Simulation summary

Sc₃InGa₄O₁₂ (No. 12) / MACE-MPA-0 (machine-learned potential) / volume per atom: 12 A^3/atom
Sr2SeBr2 (R-3m) / r2SCAN+D3(BJ) / E_form: -2.5 eV per atom
ordered W₀.₃₇₅Mo₀.₆₂₅ (No. 25), chromium substitutional on molybdenum (Cr_Mo) (site 4 of 5), doped with 5% chromium / r2SCAN+SOC / mean density of states in a window of roughly ±0.4 eV centred on EF: 0.529 states/eV per atom
B20 ruthenium monosilicide, palladium substitutional on silicon (Pd_Si), 1 of 16 replaced / PBEsol / energy of substitution: 3.0 eV